1. bare Si0.5Ge0.5(100)-p(2×2) with asymmetric dimers, recoil ejection of Si from the surface, kick 25° from the outward normal at a random open azimuth to the Si atom, which has 3 Si-Ge bonds to the surface and lies 0.88 Å below the highest atom, 1.22 nm² cell at 0 K, one trajectory after a recoil of 6.818 eV: r²SCAN molecular dynamics ΔE_pot at 9.34 fs 0.78 eV, ΔE_pot at 18.02 fs 1.67 eV, ΔE_pot at 27.41 fs 2.41 eV, ΔE_pot at 37.96 fs 3.57 eV, ΔE_pot at 50.81 fs 4.63 eV, ΔE_pot at 69.84 fs 5.31 eV
2. bare W(100) slab, one impact of a neutral 25 eV He atom, target at 0 K, bombarded at normal incidence, line of incidence 1.29 and 1.64 Å from two W atoms in the top surface plane, depth zero at the highest host atom, negative on the vacuum side: r²SCAN molecular dynamics (remark: one trajectory, not a mean) ΔE_pot at 61.2 fs 2.94 eV, ΔE_pot at 104.2 fs 2.83 eV
3. bare Pt(111) slab, one impact of a neutral 4 eV Xe atom, 45° off-normal incidence, aimed along a line 1.08 Å from one top-layer Pt atom and 1.87 Å from another, substrate temperature 0 K, depths relative to the highest substrate atom, negative above it: r²SCAN molecular dynamics (remark: one trajectory, not a mean) ΔE_pot at 1.3 fs -0.07 eV, ΔE_pot at 27.2 fs -0.10 eV, ΔE_pot at 53.6 fs -0.12 eV, ΔE_pot at 80.1 fs -0.02 eV, ΔE_pot at 107.4 fs 0.49 eV, ΔE_pot at 137.1 fs 1.29 eV
4. bare buckled-dimer Si(100)-p(2×2) + Br (6.8 nm⁻²), recoil ejection of Br from the surface, 4.868 eV Br recoil perpendicular to and away from the surface, outermost site, 1 Br–Si surface bond, cell area 1.18 nm², 0 K, one run: r²SCAN molecular dynamics ΔE_pot at 16.15 fs 0.81 eV, ΔE_pot at 34.85 fs 1.81 eV, ΔE_pot at 53.53 fs 2.69 eV, ΔE_pot at 81.35 fs 3.60 eV, ΔE_pot at 121.1 fs 3.84 eV
5. graphite(0001), one impact of a neutral 56 eV Ar atom, incident along the normal, aimed at a point 0.1 Å from the middle of the widest gap between the top atoms, on a line that passes 1.32 Å from C at the top and 1.36 Å from C at the top, slab at 0 K, depths below the host's highest atom, negative above it: r²SCAN molecular dynamics (remark: the total energy wasn't well conserved; one trajectory, not a mean) ΔE_pot at 0.8 fs -0.02 eV, ΔE_pot at 4.7 fs 0.46 eV, ΔE_pot at 8.7 fs 3.86 eV, ΔE_pot at 13 fs 16.23 eV, ΔE_pot at 15 fs 23.05 eV, ΔE_pot at 20 fs 31.58 eV
6. monoclinic-phase HfO2(-111) without adsorbates, one impact of a neutral 5 eV F atom, incident along the normal, aimed at a point 0.1 Å from the highest Hf atom, on a line that passes 1.69 Å from O at the top and 0.10 Å from Hf 0.9 Å below the top, slab at 0 K, depths below the host's highest atom, negative above it: r²SCAN molecular dynamics (remark: the total energy wasn't well conserved; one trajectory, not a mean) ΔE_pot at 1.2 fs -0.18 eV, ΔE_pot at 9.9 fs -0.35 eV, ΔE_pot at 18.3 fs -0.88 eV, ΔE_pot at 26.2 fs -1.73 eV, ΔE_pot at 34.9 fs 4.04 eV, ΔE_pot at 38.9 fs 1.23 eV
7. bare Cu(111) slab, one impact of a neutral 25 eV Ar atom, target at 0 K, bombarded at normal incidence, line of incidence 0.71 and 1.90 Å from two Cu atoms in the top surface plane, depth zero at the highest host atom, negative on the vacuum side: r²SCAN molecular dynamics (remark: one trajectory, not a mean) ΔE_pot at 1.2 fs -0.03 eV, ΔE_pot at 7.1 fs -0.02 eV, ΔE_pot at 13 fs 0.19 eV, ΔE_pot at 19 fs 1.36 eV, ΔE_pot at 25.4 fs 8.92 eV, ΔE_pot at 28.6 fs 13.87 eV
8. α-cristobalite SiO2(101) with 4.9 single silanols per nm², then modified (added HCl: 1.2 per nm²), recoil ejection of Cl from the surface, kick along the outward normal to the Cl atom, which has no covalent bonds to the surface and is outermost, 1.63 nm² cell at 0 K, one trajectory after a recoil of 6.161 eV: r²SCAN molecular dynamics ΔE_pot at 8.8 fs 0.32 eV, ΔE_pot at 19.3 fs 1.01 eV, ΔE_pot at 28.3 fs 1.58 eV, ΔE_pot at 38.8 fs 2.12 eV, ΔE_pot at 49.3 fs 2.53 eV, ΔE_pot at 61.3 fs 2.90 eV